First-principles data

Calculations on the reaction CH3OH* → CH2OH* + H* on Ru(10-15) precovered with 1.8 PhEt per nm² (1.69 nm² cell, PhEt: ethylbenzene) with RPBE//rev-vdW-DF2 (remark: the clean surface's cell may differ in width) yield a TS energy shift, covered minus clean surface, gas-referenced of 0.60 eV. With rev-vdW-DF2, we obtain for SiHF2 on the Co/Si-terminated (110) surface of CoSi2 (remark: this method missed its lab check) a formation energy w.r.t. HF(g) + SiH4(g) + H2(g) of -3.35 eV. Calculations on an interstitial titanium atom in sinoite (disilicon dinitride oxide) with r2SCAN with HSE06 band edges (remark: a lower state may be missing; an unsure finite-size correction) yield a ZPL energy for hole capture by the +1 charge state of 3.66 eV, a d_FC (hole capture, initial charge state +1) of 0.78 eV, a mean phonon energy ħω for hole capture at q = +1 of 79 meV, a Huang–Rhys factor S (lower bound, hole capture, q = +1) of 9.8, a ΔE_b (classical, nonradiative hole capture, q = +1) of 2.68 eV and an emission bandwidth at 300 K for hole capture by a center of charge +1 of 0.61 eV. With r²SCAN, we obtain for a complex of a substitutional silicon impurity at the hafnium site and an interstitial fluorine atom in monoclinic hafnium oxide (charge -1, atom: F with 1 Si at 1.54 Å, part of the defect) a ground-state Bader charge of F of -0.86 e.